[r²SCAN] rhombohedral LuLaO2 in R-3m, rhombohedral, neutral oxygen vacancy (VO), 28 atoms per supercell: mean outward shift of the defect site's first shell of neighbours = 0.044 Å, largest shift of a host atom = 0.044 Å
[r²SCAN+D3(BJ)] monoclinic Pt3TeS2Se3 in Cm, monoclinic, neutral sulfur vacancy (VS) (site 2 of 2), 27 atoms per supercell: mean outward shift of the defect site's first shell of neighbours = 0.002 Å, largest shift of a host atom = 0.107 Å
[HSE06] rhombohedral Rb2ScInCl6 in R-3, rhombohedral, neutral chlorine vacancy (VCl), 30 atoms per supercell: mean outward shift of the defect site's first shell of neighbours = -0.285 Å, largest shift of a host atom = 1.800 Å
[r²SCAN] cubic TiTcPtAl in F-43m, cubic, neutral titanium-on-platinum antisite (TiPt), 32 atoms per supercell: mean outward shift of the defect site's first shell of neighbours = 0.021 Å, largest shift of a host atom = 0.033 Å
[r²SCAN] monoclinic In5GaP4Sb2 in Cm, monoclinic, neutral indium vacancy (VIn) (site 1 of 5), 36 atoms per supercell: mean outward shift of the defect site's first shell of neighbours = -0.677 Å, largest shift of a host atom = 2.417 Å
[r²SCAN] trigonal Ni2Cu4Al9 in P-3m1, trigonal, neutral aluminum-on-copper antisite (AlCu) (next to 8 Al and 3 Cu), 45 atoms per supercell: mean outward shift of the defect site's first shell of neighbours = 0.052 Å, largest shift of a host atom = 0.128 Å
[r²SCAN] Zr8C3N4 in C2/m, neutral C-on-N antisite (site 3 of 3), 30-atom cell: mean outward shift of the defect site's first shell of neighbours = -0.009 Å, largest shift of a host atom = 0.018 Å
[r²SCAN] orthorhombic In4GaAl3Sb8 in Fmm2, orthorhombic, neutral aluminum-on-indium antisite (AlIn), 32 atoms per supercell: mean outward shift of the defect site's first shell of neighbours = -0.116 Å, largest shift of a host atom = 0.119 Å
[r²SCAN] HfZrNb2Sn2 in I4mm, neutral Nb-on-Sn antisite (next to 1 Hf, 4 Nb and 4 Zr), 30-atom cell: mean outward shift of the defect site's first shell of neighbours = -0.057 Å, largest shift of a host atom = 0.208 Å
[r²SCAN] monoclinic ordered Sc0.625Al0.375N in P2/m, monoclinic, neutral aluminum-on-scandium antisite (AlSc) (site 3 of 4), 32 atoms per supercell: mean outward shift of the defect site's first shell of neighbours = -0.087 Å, largest shift of a host atom = 0.149 Å
[r²SCAN] BiGaO3 in Pnma, neutral Ga vacancy, 40-atom cell: mean outward shift of the defect site's first shell of neighbours = 0.189 Å, largest shift of a host atom = 0.532 Å
[r²SCAN] orthorhombic VFe14Ir in Cmmm, orthorhombic, neutral vanadium-on-iron antisite (site 2 of 6), 32 atoms per supercell (remark: doubtful): mean outward shift of the defect site's first shell of neighbours = 0.014 Å, largest shift of a host atom = 0.018 Å
[GGA-PBEsol] CoZnO2 in Pc, neutral Co vacancy, 32-atom cell: mean outward shift of the defect site's first shell of neighbours = 0.214 Å, largest shift of a host atom = 0.339 Å
[r²SCAN+rVV10] Mo4SSe3Te4 in P1, neutral Mo vacancy (next to 2 S, 2 Se and 2 Te), 24-atom cell: mean outward shift of the defect site's first shell of neighbours = 0.024 Å, largest shift of a host atom = 0.516 Å
[r²SCAN] Zr3CN2 in P-6m2, neutral Zr vacancy (site 3 of 4), 36-atom cell: mean outward shift of the defect site's first shell of neighbours = 0.104 Å, largest shift of a host atom = 0.108 Å
[r²SCAN] monoclinic Rh2Ni5Al7 in P2/m, monoclinic, neutral rhodium-on-aluminum antisite (RhAl) (site 4 of 4), 28 atoms per supercell: mean outward shift of the defect site's first shell of neighbours = 0.066 Å, largest shift of a host atom = 0.080 Å